Simulation summary

Compound	Space group	Functional	EF − EV at the p-type doping limit [eV]
Cs2O2Zn	Ibam, no. 72	the study of doping limits (r2SCAN, against HSE06's band edges)	0.35